Simulation summary

## wurtzite aluminum nitride, Y_Al–Ge_Al pair, charge 0, spin 1/2, about C1 symmetry, nucleus: Ge with 4 N at 1.91 to 1.96 Å, part of the defect and with the most spin
hybrid DFT (HSE06) results
remark: this charge is never the stable one; the isotropic part lacks core polarization
isotropic ⁷³Ge hyperfine coupling a: -261 MHz
axial ⁷³Ge hyperfine coupling b (A∥ = a + 2b): -10.7 MHz

## diamond-cubic germanium, Ru_Ge center, at the measured lattice, charge -1, spin 1/2, about C3v symmetry, nucleus: Ge with 4 Ge at 2.45 Å, 4.08 Å from the atom with the most spin, mean of 3 alike
PBEsol on HSE06 geometries results
remark: sensitive to the k-mesh; rough, as it's sensitive to the k-mesh; the isotropic part lacks core polarization
isotropic ⁷³Ge hyperfine coupling a: -39.8 MHz
axial ⁷³Ge hyperfine coupling b (A∥ = a + 2b): -0.71 MHz

## alpha-quartz germania, Va_Ge–F_O pair, charge 0, spin 1/2, about C1 symmetry, nucleus: Ge with 4 O at 1.74 to 1.77 Å, 1.77 Å from the atom with the most spin
PBEsol on HSE06 geometries results
remark: the isotropic part lacks core polarization
isotropic ⁷³Ge hyperfine coupling a: 25.3 MHz
axial ⁷³Ge hyperfine coupling b (A∥ = a + 2b): -0.51 MHz

## α-quartz silica, Ge_Si–Ga_Si pair, charge +1, spin 1, about C1 symmetry, nucleus: Ge with 4 O at 1.70 to 1.83 Å, part of the defect, 1.83 Å from the atom with the most spin
r2SCAN on HSE06 geometries results
remark: the isotropic part lacks core polarization
isotropic ⁷³Ge hyperfine coupling a: 7.55 MHz
axial ⁷³Ge hyperfine coupling b (A∥ = a + 2b): 0.21 MHz

## zinc blende SiGe, Zn_Si center, an ordered alloy, charge -1, spin 1/2, about Cs symmetry, nucleus: Ge with 4 Si at 2.40 to 2.41 Å, 3.89 Å from the atom with the most spin
PBEsol on HSE06 geometries results
remark: probably depends on the cell's size; the isotropic part lacks core polarization
isotropic ⁷³Ge hyperfine coupling a: -2.94 MHz
axial ⁷³Ge hyperfine coupling b (A∥ = a + 2b): -1.47 MHz

## β-gallium(III) oxide (C2/m, monoclinic), Ge_Ga–Fe_Ga pair, charge 0, spin 2, on the Ga site with 4 O at a mean 1.84 Å and the Ga site with 6 O at a mean 2.00 Å, about C1 symmetry, nucleus: Ge with 4 O at 1.73 to 1.78 Å, part of the defect, 3.32 Å from the atom with the most spin
DD-PBE0 on HSE06 geometries results
remark: the isotropic part lacks core polarization
isotropic ⁷³Ge hyperfine coupling a: -0.32 MHz
axial ⁷³Ge hyperfine coupling b (A∥ = a + 2b): 0.06 MHz

## β-silicon nitride, Si_N–Ge_Si pair, charge +2, spin 1/2, on the N site with 3 Si at a mean 1.74 Å, about Cs symmetry, nucleus: Ge with 5 N at 2.50 to 2.87 Å and 3 Si at 2.50 to 2.83 Å, part of the defect and with the most spin
hybrid DFT (HSE06) results
remark: the isotropic part lacks core polarization
isotropic ⁷³Ge hyperfine coupling a: 22.1 MHz
axial ⁷³Ge hyperfine coupling b (A∥ = a + 2b): -20.7 MHz

## α-Al2O3 (R-3c), Ge on Al's site next to a vacancy of Al, charge -1, spin 1/2, about C1 symmetry, nucleus: Ge with 6 O at 1.84 to 1.95 Å, part of the defect, 7.94 Å from the atom with the most spin
hybrid DFT (HSE06) results
remark: the isotropic part lacks core polarization
isotropic ⁷³Ge hyperfine coupling a: 0.14 MHz
axial ⁷³Ge hyperfine coupling b (A∥ = a + 2b): -0.02 MHz

## hexagonal La2O3 (P-3m1), Ge on La's site next to N on O's site, charge +1, spin 1/2, on the O site with 4 La at a mean 2.39 Å, about C1 symmetry, nucleus: Ge with 3 O at 1.78 to 1.82 Å and 1 N at 1.83 Å, part of the defect, 1.83 Å from the atom with the most spin
PBEsol on HSE06 geometries results
remark: this charge is never the stable one; the isotropic part lacks core polarization
isotropic ⁷³Ge hyperfine coupling a: 20.6 MHz
axial ⁷³Ge hyperfine coupling b (A∥ = a + 2b): -0.59 MHz